Computed values

## p(2×2)-O/Ir(111) (0.25 ML, fcc hollow), Cl atom (bonded to 2 Ir of the surface) of reacted SiMe2Cl2 (split into C2H6ClSi (on Ir and O) and Cl (on Ir)), surface coverage 0.98 nm⁻²
PBEsol ΔSCF on r2SCAN+rVV10 geometries results
remark: not checked against measurements; other products may be lower
core-level Cl 2p3/2 binding-energy shift (relative to Cl bonded to Si in gaseous SiMe2Cl2, after adding the adsorbate-free surface's work function): -1.79 eV

## bare monoclinic HfO2(-111), Cl atom (in Cl2Si; bonded to Si) of the adsorbed product of the step SiCl3* → SiCl2* + Cl* (earlier: Si2Cl6 dissociates at its bond to SiCl3; SiCl3 = trichlorosilyl), coverage 0.76 per nm²
HSE06 ΔSCF on r2SCAN+rVV10 geometries results
remark: not checked against measurements; the product may have lower forms
Cl 2p3/2 binding energy shift relative to Cl bonded to Si in gas-phase Si2Cl6: -1.14 eV

## hydroxylated α-cristobalite SiO2(101) (single silanols, 4.9 OH/nm²), Cl atom (bonded to In; accepting 2 H bonds from O) of intact adsorbed InMe2Cl, surface coverage 0.61 nm⁻²
r2SCAN ΔSCF on r2SCAN+rVV10 geometries results
remark: not checked against measurements
core-level Cl 2p3/2 binding-energy shift (relative to Cl bonded to In in gaseous InMe2Cl): -0.18 eV
initial-state part of the Cl 2p3/2 shift (relative to Cl bonded to In in gaseous InMe2Cl): 0.50 eV
final-state (screening) part of the Cl 2p3/2 shift (relative to Cl bonded to In in gaseous InMe2Cl): -0.68 eV

## β-Si3N4 (0001) with surface densities of 6.0 nm⁻² for NH2 and 6.0 nm⁻² for NH, Cl atom (in Cl3H5HfN3Ti; bonded to Ti; one of 2 alike) of the adsorbed product of the step Hf-N-H* + TiCl4 → Hf-N-TiCl3* + HCl (earlier: HfCl4 binds at N-H and loses Cl as HCl, then NH3 replaces the grafted group's Cl with NH2, releasing HCl (three times)), surface coverage 0.67 nm⁻²
r2SCAN ΔSCF on r2SCAN+rVV10 geometries results
remark: not checked against measurements; the product may have lower forms
Cl 2p3/2 binding energy shift relative to Cl bonded to Ti in gas-phase TiCl4: -4.29 eV
ΔBE_initial(Cl 2p3/2) vs. Cl bonded to Ti in TiCl4(g): -3.32 eV
electronic relaxation part of the chlorine 2p3/2 XPS shift, referenced to Cl attached to Ti in TiCl4 vapour: -0.97 eV